Within RPBE, trigonal ordered Sc0.5In0.5N (P3m1, No. 156) is found to have a formation energy of -0.64 eV per atom.

Within r²SCAN, GaCu (P3m1) is found to have a formation energy of 0.09 eV per atom.